Computed values

harmonic transition-state theory on RPBE//rev-vdW-DF2 run on the reaction CH2N* → HCN* + H* on Ru(10-15) finished: lg(k_fwd/s⁻¹) at 200 °C = 11.0, lg(k_fwd/s⁻¹) at 300 °C = 11.4, lg(k_fwd/s⁻¹) at 400 °C = 11.7, log10 of the reverse rate coefficient in s⁻¹ per surface site at 300 °C, for unit coverages of the reacting species = 6.1
harmonic transition-state theory on optB88-vdW//rev-vdW-DF2 run on reaction Mo(CH2CHCH2)Cp(CO)2* → Mo(cyclo[CCHCHCHCH])(CH2CHCH2)(CO)2* + H* on Mo(110) precovered with 1.1 (Cp) per nm², surface cell area 1.75 nm² (remark: the same calculation in rev-vdW-DF2 missed its lab check on clean surfaces' barriers; it may split as it lands; may be too fast, as any rise to the separated fragments isn't counted) finished: lg(k_fwd/s⁻¹) at 200 °C = 4.2, lg(k_fwd/s⁻¹) at 300 °C = 5.7, lg(k_fwd/s⁻¹) at 400 °C = 6.7